PBE gives BSc<sub>2</sub>Si<sub>2</sub> (I4/mmm) a lowest zone-centre optic mode frequency (negative when imaginary) of -51.23 1/cm.